A (001)-oriented surface of SrCaAg (space group C2/m, monoclinic) (7.2 Å film) was studied in HSE06, where its D(E) averaged from about 0.2 eV below to about 0.2 eV above EF equals 0.792 states/eV per atom.